Computed values

Formula	Symmetry	System	Method	Result
marcasite RuP2	-	-1.5% (100) biaxial strain	CHGNet 0.3.0 (machine-learned potential)	energy relative to the unstrained cell 2.503 meV/atom; mean in-plane stress, positive in tension -1.588 GPa
Na3TlNi4F12	Amm2	-	PBE+U	lattice constant a 7.976 Å; lattice constant b 7.884 Å; lattice constant c 7.994 Å